Crystal  Symmetry  Method  N(E) within ~0.2 eV of EF [states/eV per atom]  Average band velocity magnitude at EF [10⁵ m/s]
InCuOTe  Pmm2, No. 25  PBE+U  0.278  4.616